[r2SCAN on HSE06 geometries] 2H-AlN, Y–Zr complex (Y(Al)–Zr(Al)), charge 0, spin 1/2, about Cs symmetry, nucleus: Al with 4 N at 1.82 to 1.91 Å, 3.29 Å from the atom with the most spin, mean of 2 alike (remark: the isotropic part lacks core polarization): a_iso(²⁷Al) = 5.07 MHz, ²⁷Al dipolar hyperfine coupling b (A_∥ = a_iso + 2b) = 0.98 MHz